DFT results

r2SCAN run on C54 TiSi2 with Zn substituted on Si sites at the (011) twin boundary, most stable site, one solute atom per 1.13 nm², with a the shortest axis and c the longest finished: shortest Zn-Si distance from the solute = 2.33 Å, shortest Zn-Ti distance from the solute = 2.54 Å, Bader charge of the Zn solute = -0.24 e, Voronoi volume of the Zn solute = 14.4 Å³